[r2SCAN+SOC] rhombohedral GaPtCaBa [R3m] (remark: doubtful): Fermi velocity averaged over the Fermi surface = 3.233 10⁵ m/s
[DD-RSH-CAM] trigonal Hf₃S₄Se₂ [P3m1]: theoretical electronic band gap = 1.49 eV
[r²SCAN] Ni3S [Cmcm]: longest Ni–X distance (X = first-shell neighbor) = 2.162 angstrom
[PET-MAD-S 1.6 (machine-learned potential)] cubic RhYTe [F4̄3m]: formation energy per atom = -1.23 eV per atom
[PET-OMAD-S (machine-learned potential)] monoclinic Ga₆SbAs₅ [Cm]: formation energy per atom = -0.15 eV per atom
[HSE06] tetragonal InScYb₂O [P4/mmm]: V/N = 21.1 Å³ per atom
[HLE16] trigonal Mg₂CdO₃ [P3̄m1]: theoretical lowest direct band-gap energy E_dir = 3.082 eV
[LDA] rhombohedral GaLiPdBa [R3m]: formation energy per atom = -0.52 eV per atom
[PBEsol] orthorhombic WBi₂O₆ [Aea2], -0.75% strain applied along the [010] axis (remark: doubtful: two programs disagree under PBEsol): theoretical electronic band gap = 1.95 eV
[MACE-MPA-0 (machine-learned potential)] tetragonal Ru₂YAsSi [I4mm]: incompressibility = 132 GPa
[r²SCAN] orthorhombic CdSrF₄ [Cmc2₁]: formation energy per atom = -3.28 eV per atom
[r²SCAN] Mg3CdO2S2 [C2]: static dielectric constant ε0 = 7.7
[LDA] Co3N [P-6m2]: magnetic moment per atom = 0.84 Bohr magnetons per atom
[PBE0-1/3] LaAgF4 [P4/mmm]: theoretical electronic band gap = 6.56 eV
[PBEsol] HgZn2CdSSe3 [Cm], -1.5% biaxial strain in the (001) plane (remark: without LO-TO splitting): highest Γ-point phonon frequency = 277 cm⁻¹
[PBEsol] Li2Ca4PNSe2 [I4/mmm]: V/N = 21.3 Å³ per atom
[HSE06] L10 PtV, biaxially strained by -2% in the (001) plane: DOS within ~0.2 eV of EF = 0.403 states/eV per atom, Fermi velocity averaged over the Fermi surface = 7.345 10⁵ m/s, energy relative to the unstrained structure = 20.56 meV/atom, mean biaxial stress (tension positive) = -13.19 GPa
[PBEsol] Y4Au3Li [P4/mmm], +2.4% biaxial strain in the (001) plane, other dimensions held: wavenumber of the lowest-lying optical phonon at the Brillouin zone centre (negative if imaginary) = 31.93 cm⁻¹
[LDA] NbPd3 [Fmmm]: DOS within ~0.4 eV of EF = 0.517 states/eV per atom
[rVV10+SOC] tetragonal ordered Mg₀.₅Cd₀.₅Se [P4̄m2]: V/N = 28.3 Å³ per atom
[PET-OMAD-S+D3(BJ) (machine-learned potential)] monoclinic ordered K₀.₂₅Na₀.₂₅Li₀.₅BeP [C2/m]: shear sound speed (polycrystalline) = 4.574 km/s, elastic Debye temperature θD = 607.3 K
[SevenNet-0 (machine-learned potential)] monoclinic AuSrSi₂P₃ [P2₁/m]: V/N = 23.0 Å³ per atom
[r²SCAN] monoclinic GaFe₅ [C2/m], +0.8% strain applied along the [010] axis: a-axis lattice constant = 8.554 angstrom, b lattice parameter = 4.109 angstrom, lattice constant c = 5.012 angstrom, crystal density = 8.049 g/cm^3, ⟨dNN⟩ = 2.461 angstrom, smallest first-neighbour distance of iron = 2.443 angstrom
[HSE06] monoclinic V₃Ba₂O₉ [P2₁], +0.75% strain applied along the [001] axis: theoretical electronic band gap = 2.87 eV